{"formula": "tetragonal KSn", "sg": "I41/acd, no. 142", "xc": "r2SCAN", "electron band mass [m₀]": 0.52}
{"formula": "rhombohedral PdPtAgAu", "sg": "R3m, no. 160", "xc": "r2SCAN", "perceptual lightness L*": 85, "redness (a*)": 0.00, "yellowness (b*)": 6, "C*_ab": 6}
{"formula": "BiGaO2S", "sg": "P4mm", "xc": "r2SCAN", "energy separation between the two highest valence bands [eV]": 0.35}
{"formula": "monoclinic BaCaVF7", "sg": "P21/c, no. 14", "xc": "r2SCAN+U", "magnitude of C_Q(Ca) [MHz]": 2.49, "highest nuclear quadrupole resonance frequency of calcium [MHz]": 0.525, "EFG V_zz (V) [×10²¹ V/m²]": -9.36, "electric field gradient asymmetry η at the vanadium nucleus": 0.35, "magnitude of C_Q(V) [MHz]": 11.8, "highest nuclear quadrupole resonance frequency of vanadium [MHz]": 2.49}
{"formula": "hexagonal LaPt4Zn6", "sg": "P-6m2, no. 187", "xc": "r2SCAN", "closest Pt–Zn contact distance [Å]": 2.55, "closest La–Pt contact distance [Å]": 3.24}
{"formula": "triclinic C14H22Cd2N6O12", "sg": "P-1, no. 2", "xc": "r2SCAN+rVV10", "modulus of rigidity [GPa]": 8.3, "Young's modulus E [GPa]": 22.0, "Poisson's coefficient ν": 0.33, "mass per unit volume [g cm⁻³]": 2.21, "K [GPa]": 19.8, "A^U": 2.3}
{"formula": "orthorhombic Ba2NdInS5", "sg": "Cmc21, no. 36", "xc": "r2SCAN+rVV10", "m_e* (DOS) [m₀]": 0.36, "conduction band effective density of states N_c at room temperature [cm⁻³]": 5.3e+18, "energy separation between the two lowest conduction bands [eV]": 0.32, "m_h* [m₀]": 1.2, "valence-band density-of-states effective mass [m₀]": 1.5, "300 K effective density of valence-band states N_V [cm⁻³]": 4.7e+19}
{"formula": "tetragonal Sc2NiRh", "sg": "P4/mmm, no. 123", "xc": "r2SCAN", "stiffness coefficient c11 [GPa]": 206, "stiffness coefficient c12 [GPa]": 91.8, "stiffness coefficient c13 [GPa]": 96.9, "stiffness coefficient c33 [GPa]": 208, "stiffness coefficient c44 [GPa]": 53.7, "stiffness coefficient c66 [GPa]": 29.4}